compound & symmetry & case & method & remark & result \\
\hline
IrZn$_{2}$ & #225 & - & HSE06 hybrid DFT & doubtful: it includes the strain energy of another functional's geometry & formation energy 0.06 eV per atom \\
BeCu$_{2}$Br$_{3}$Cl & #8 & - & r2SCAN meta-GGA & - & mean electron effective mass 0.30 electron masses \\
BaCu$_{2}$Al$_{3}$ & #191 & - & HSE06 hybrid DFT & - & density of states within about 0.2 eV of the Fermi level 0.344 states/eV per atom \\
Zr$_{3}$NiO & #63 & +2% (001) biaxial strain, out-of-plane dimension fixed & r2SCAN meta-GGA & without LO-TO splitting & highest zone-center phonon frequency 383 cm⁻¹ \\